{"compound": "Al₃Sc", "space_group": "Pm3̄m, cubic", "system": "free-standing (111) slab, 0.71 nm thick,, 3 atomic planes, ordered array of 3.5 F adatoms per nm² on the upper surface, at 300 K, current flow in the [12̄1] direction", "method": "PBEsol on rescaled r²SCAN geometries", "remark": "not checked against measurements", "ballistic Landauer conductance per width [G₀/nm]": 2.70, "ballistic conductance per unit area [×10¹⁵ S/m²]": 0.297, "conductance per unit cross section relative to bulk in the ballistic limit": 0.523, "bulk-normalized conductivity (CRTA, same τ as bulk)": 0.223, "ballistic conductance relative to the clean film along the same crystal direction": 0.892}